Calculated properties

| Formula | Symmetry | System | Functional | Remark | Result | expt. |
|---|---|---|---|---|---|---|
| K$_5$H$_3$F$_2$ | C2/m, monoclinic | (100) face, d$_{slab}$ = 11.1 Å | DFT (PBEsol) | - | ionization potential (IP) 2.8 eV | - |
| Ca$_2$Mg$_3$Ag | P6$_3$/mmc, hexagonal | - | r2SCAN-L | doubtful: it includes the strain energy of another functional's geometry | formation enthalpy -0.2 eV atom⁻¹ | - |
| Mg$_2$CdZn$_2$Te$_5$ | I$\bar{4}$m2, tetragonal | - | r2SCAN+D3(BJ)-ATM | - | computed largest gap near E$_F$ 1.890 eV; computed HOMO-LUMO energy gap ΔE$_{HL}$ 1.890 eV | - |
| Co$_4$ZnGa$_3$ | P4/mmm, tetragonal | (110) face, d$_{slab}$ = 8.0 Å | HISS | - | magnetization M 0.8 Bohr magnetons per atom | - |
| kusachiite (Bi$_2$CuO$_4$) | - | substitutional Se impurity at the O site (SeO), substitution level 1/16 | HISS | not the ground state | computed largest gap near E$_F$ 2.687 eV; computed HOMO-LUMO energy gap ΔE$_{HL}$ 2.687 eV; total spin magnetic moment of the cell 4 μ_B; largest atomic spin magnetic moment 0.750 μ_B | Bi2CuO4 (P4/ncc): band gap 1.8 eV (p-type) |
| SrYGa$_4$ | I$\bar{4}$m2, tetragonal | (100) face, d$_{slab}$ = 4.2 Å | r2SCAN meta-GGA | - | mean nearest-neighbor separation 2.681 Å; film thickness (nucleus to nucleus) 2.992 Å; shortest interatomic contact 2.451 Å | - |
| Mo$_6$NiRh | Pm$\bar{3}$, cubic | - | HSE06 hybrid DFT | - | DOS near E$_F$ (about ±0.4 eV) 0.768 states/eV per atom | - |
| Mo$_3$Ru$_5$ | P$\bar{6}$m2, hexagonal | - | BEEF-vdW | - | computed band gap 0.0 eV | - |
| PdNi3GeSi | P3m1 | (11-20) surface, 4.0 Å film | HSE06 hybrid DFT | - | work function Φ 5.0 eV | - |
| Au5In | P4/mmm | Ni substituting for Au (next to 9 Au and 1 In), 1 in 20 | HSE06 hybrid DFT | - | DOS near E$_F$ (about ±0.4 eV) 0.291 states/eV per atom | - |
| Sc$_4$Rh$_2$PdZn | R$\bar{3}$m, rhombohedral | substitutional Ta impurity at the Sc site (TaSc) (next to 1 Pd, 4 Rh and 3 Zn), substitution level 1/16 | DFT (PBEsol) | - | DOS near E$_F$ (about ±0.4 eV) 0.651 states/eV per atom | - |
| Y$_8$P$_3$S$_4$ | C2/m, monoclinic | neutral P-site vacancy (VP) (site 1 of 2), 30-atom simulation cell | r2SCAN+SOC | - | DOS near E$_F$ (about ±0.4 eV) 0.405 states/eV per atom | - |